DFT results

When Sr4BiSb (space group Cmmm) is calculated with PBE+D3(BJ), the energy relative to the I4mm order is 0.298 meV/atom.

When In2Sc2YN5 (space group Amm2) is calculated with LDA (remark: doubtful: it includes the strain energy of another functional's geometry), the energy relative to the I4mm order is -0.700 meV/atom.

We ran PW91 on SrYCoO4 (space group Cmcm) (Amm2 order with 78% unlike pairs) (remark: doubtful: it includes the strain energy of another functional's geometry) and found that its energy relative to the I4mm order is 39.65 meV/atom.

When lead zirconate titanate 50/50 (space group P4mm) (P4mm order with 33% unlike pairs) is calculated with r²SCAN+rVV10 (remark: doubtful: it relaxed to a cell whose proportions differ from the given one's by over 8%), the energy relative to the I4mm order is 6.367 meV/atom.

When WRuO5 (space group P4/nmm) is calculated with LDA (remark: doubtful: it includes the strain energy of another functional's geometry), the energy relative to the I4mm order is -31.16 meV/atom.

We ran PBEsol+D3(BJ) on Ca4PSbO (space group Amm2) (Amm2 order with 67% unlike pairs) (remark: doubtful: it includes the strain energy of another functional's geometry) and found that its energy relative to the I4mm order is 5.351 meV/atom.

We ran RPBE on InScYN3 (space group Cmmm) (remark: doubtful: it includes the strain energy of another functional's geometry) and found that its energy relative to the I4mm order is 12.32 meV/atom.

We ran PET-OMat-S (machine-learned potential) on Pb2ZrSnO6 (space group P4mm) (P4mm order with 67% unlike pairs) and found that its energy relative to the I4mm order is 6.641 meV/atom.

When Ti2PbSrO6 (space group P4mm) (P4mm order with 33% unlike pairs) is calculated with PBE (remark: doubtful: it includes the strain energy of another functional's geometry), the energy relative to the I4mm order is 4.813 meV/atom.

We ran r2SCAN on Cu2TiHfGe2 (space group Cmcm) (remark: doubtful: it includes the strain energy of another functional's geometry) and found that its energy relative to the I4mm order is 1.168 meV/atom.

We ran r2SCAN on LaGdCuO4 (space group Cmcm) (remark: doubtful: it includes the strain energy of another functional's geometry) and found that its energy relative to the I4mm order is 4.778 meV/atom.

We ran MACE-MPA-0 (machine-learned potential) on SnHfPb2O6 (space group P4mm) (P4mm order with 67% unlike pairs) and found that its energy relative to the I4mm order is 5.010 meV/atom.

We ran PBEsol on YSc3InN5 (space group Cmcm) and found that its energy relative to the I4mm order is 4.114 meV/atom.

We ran PBEsol on RuCoPtSi6 (space group Cmcm) (remark: doubtful: it includes the strain energy of another functional's geometry) and found that its energy relative to the I4mm order is -3.121 meV/atom.